Calculated properties

When a C atom (in a molecule with no bond to the surface; bonded to 3 H and Ga; C-Ga 1.98 Å; one of 2 alike) of intact adsorbed GaMe3 on non-crystalline SiO2 carrying 4.1 OH per nm² of surface (coverage 0.69 per nm²) is calculated with r²SCAN+rVV10 (remark: one small patch, and a learned potential made the glass; the surface is metastable, as it has a lower form), the bond length C-H is 1.09 Å and the height above the adsorbate-free surface's top heavy atom is 1.2 Å.